Computed values

According to DFT (LDA), Al<sub>3</sub>NiPt in P3m1, No. 156 (+3% biaxial strain in the (0001) plane) has a density of states within about 0.2 eV of the Fermi level of 0.229 states/eV per atom.

According to DFT (LDA), Sn3Ge4C in P3m1 (-1.5% biaxial strain in the (10-10) plane) has a density of states within about 0.2 eV of the Fermi level of 0.088 states/eV per atom, an energy relative to the unstrained cell of 5.203 meV/atom and a mean in-plane stress, positive in tension of -2.450 GPa.

At the PBEsol+SOC level, L12 Rh<sub>3</sub>V shows a density of states within about 0.2 eV of the Fermi level of 0.592 states/eV per atom and a mean Fermi velocity of 4.838 10⁵ m/s.

According to DFT (LDA), FeSe in P63/mmc has a density of states within about 0.2 eV of the Fermi level of 1.150 states/eV per atom, a mean Fermi velocity of 2.678 10⁵ m/s, a spin polarisation near the Fermi level of -40.75 % and a largest spin moment on one atom of 1.832 μB.

At the DFT-PBEsol level, CNNbRu in P-6m2, No. 187 shows a density of states within about 0.2 eV of the Fermi level of 0.745 states/eV per atom and a mean Fermi velocity of 3.849 10⁵ m/s.

At the DFT-PBE level, a sheet of LaTe3 (-1% biaxial strain in its plane) (remark: doubtful) shows a density of states within about 0.2 eV of the Fermi level of 0.214 states/eV per atom and an energy relative to the unstrained cell of 2.378 meV/atom.

At the DFT-PBEsol level, Al<sub>3</sub>Cd in P-6m2, No. 187 (remark: doubtful) shows a density of states within about 0.2 eV of the Fermi level of 0.309 states/eV per atom and a mean Fermi velocity of 10.86 10⁵ m/s.

According to DFT-PBE, WMoB in P3m1 (on the lattice of WMoC) has a density of states within about 0.2 eV of the Fermi level of 0.383 states/eV per atom and a mean Fermi velocity of 5.985 10⁵ m/s.

According to LAK, Cd<sub>3</sub>O<sub>4</sub>Sn in P3m1, No. 156 has a density of states within about 0.2 eV of the Fermi level of 0.137 states/eV per atom.

According to DFT (LDA), C<sub>5</sub>Si<sub>4</sub>Ta in P3m1, No. 156 (+1.5% biaxial strain in the (0001) plane) has a density of states within about 0.2 eV of the Fermi level of 0.268 states/eV per atom.

According to DFT-PBEsol, D023 InPd<sub>3</sub> (remark: doubtful) has a density of states within about 0.2 eV of the Fermi level of 0.369 states/eV per atom.

According to DFT-PBEsol, AlAsC<sub>2</sub>Ti<sub>4</sub> in P-6m2, No. 187 (+1% uniaxial strain along [1-100]) has a density of states within about 0.2 eV of the Fermi level of 0.527 states/eV per atom, an energy relative to the unstrained cell of 0.860 meV/atom and a uniaxial stress, positive in tension of 1.755 GPa.

At the PBE+D3(BJ) level, Pt<sub>2</sub>Se<sub>6</sub>Sn in P-3m1, No. 164 (+1% uniaxial strain along [0001]) shows a density of states within about 0.2 eV of the Fermi level of 0.162 states/eV per atom, an energy relative to the unstrained cell of 0.173 meV/atom and a uniaxial stress, positive in tension of 0.286 GPa.

According to DFT-PBEsol, CdSe<sub>2</sub>Sn in P4/mmm, No. 123 (+2.4% uniaxial strain along [001]) (remark: doubtful: the differences between the cells may be largely numerical noise or rounding) has a density of states within about 0.2 eV of the Fermi level of 0.213 states/eV per atom.

At the DFT-PBEsol level, ordered SnSi<sub>1.5</sub>Ge<sub>0.5</sub>C<sub>2</sub> in Cm, No. 8 (+1% biaxial strain in the (001) plane) (remark: doubtful: the k-mesh, or the interpolation on it, may be too coarse) shows a density of states within about 0.2 eV of the Fermi level of 0.111 states/eV per atom.

At the PBE+D3(BJ) level, Ga2B2N3As in Pmm2 shows a density of states within about 0.2 eV of the Fermi level of 0.170 states/eV per atom.